DFT results

BLYP gives HfTiGeSiO$_{8}$ [Pm] (remark: doubtful: it includes the strain energy of another functional's geometry) an energy of mixing ΔE$_{mix}$ (reference states: HfGe$_{2}$SiO$_{8}$ and HfTi$_{2}$SiO$_{8}$, both in space group Pm) of -3.018 meV atom⁻¹.